formula  system  theory  remark  smallest of the three pseudocubic lattice parameters [Å]  second-longest pseudocubic lattice parameter [Å]  largest of the three pseudocubic cell lengths [Å]
t-Hf$_{0.5}$Zr$_{0.5}$O$_2$ (space group P42/nmc) with uncompensated vacancies on 4.69% of the O sublattice  unstressed, disorder represented by a single Hf$_{16}$Zr$_{16}$O$_{61}$ quasirandom cell  r²SCAN+rVV10  not checked against measurements  5.055  5.057  5.172
Ba-substituted polar orthorhombic ZrO$_2$ with Ba on 3.12% of cation sites and 1.56% of the O sites vacant to compensate it  Zr$_{31}$BaO$_{63}$ SQS supercell, one configuration, matched to the polar phase's (111) plane at 0% biaxial strain, own lowest-energy orientation  DFT (r2SCAN)  not checked against measurements  5.075  5.122  5.307